Computed values

1. Ti2FeIr2PdAl2 (space group P-4m2): PBEsol+DMFT highest long-lived on-site d-electron moment in the paramagnetic (PM) phase 0.644 Bohr magnetons, maximum short-time (τ = 0) d-shell moment 1.782 Bohr magnetons
2. tetragonal FePdNi2N (space group P4/mmm, no. 123), P on the N site, substituted fraction x = 1/6: PBEsol+DMFT highest long-lived on-site d-electron moment in the paramagnetic (PM) phase 2.569 Bohr magnetons, maximum short-time (τ = 0) d-shell moment 2.792 Bohr magnetons